At the r2SCAN level, a sulfur-for-oxygen substitution (S$_\text{O}$) (1-fold site) in rubidium indium molybdenum oxide RbInMo$_2$O$_8$ (P$\bar{3}$m1) (1/24 substitution) shows a lattice constant a of 5.866 Å, a lattice constant c of 7.625 Å, a mean distance from the doped site to its nearest neighbour of 2.179 Å and a change in volume per atom of 0.739 %.
According to PBEsol, a (110) film of MnFeAl2 (about 8 Å thick) has a net magnetic moment of 0.91 μB per atom.
According to HSE06, a silicon-for-gallium substitution (Si$_\text{Ga}$) in PtAuGa$_2$ intermetallic (P$\bar{3}$m1) (dopant: Si, 5.56%) has a density of states within about 0.4 eV of the Fermi level of 0.309 states/eV per atom.
At the SG4 level, the (110) surface plane of Zr$_4$AuAg intermetallic (P4/mmm) (film 4.6 angstroms in thickness) shows a work function of 3.87 eV.